Simulation summary

Crystal  Space group  Functional  Result
Ni4Ge3Si  P21/m  r2SCAN  average QTAIM charge of Ni -0.24 e; average QTAIM charge of Ge 0.17 e; average QTAIM charge of Si 0.46 e
monoclinic Tl4BiF7  C2/m  r2SCAN+rVV10  average QTAIM charge of Tl 0.84 e; average QTAIM charge of Bi 2.23 e; average QTAIM charge of F -0.80 e
monoclinic Y5BiP6  C2/m  r2SCAN  average QTAIM charge of Y 1.87 e; average QTAIM charge of Bi 1.03 e; average QTAIM charge of P -1.73 e
tetragonal ScNiRu2C  P4/mmm  r2SCAN  average QTAIM charge of Sc 1.60 e; average QTAIM charge of Ni 0.04 e; average QTAIM charge of Ru -0.29 e; average QTAIM charge of C -1.07 e
orthorhombic Sc3Cu  Pnma  r2SCAN  average QTAIM charge of Sc 1.13 e; average QTAIM charge of Cu -2.83 e
cubic Rb2MnGeBr6  Fm-3m  r2SCAN+U+rVV10  average QTAIM charge of Rb 0.88 e; average QTAIM charge of Mn 1.35 e; average QTAIM charge of Ge 1.04 e; average QTAIM charge of Br -0.69 e
tetragonal Au8Ga  I4/mmm  r2SCAN  average QTAIM charge of Au -0.09 e; average QTAIM charge of Ga 0.76 e
tetragonal Heusler Rh2CoSb  -  r2SCAN  average QTAIM charge of Rh -0.48 e; average QTAIM charge of Co 0.41 e; average QTAIM charge of Sb 0.56 e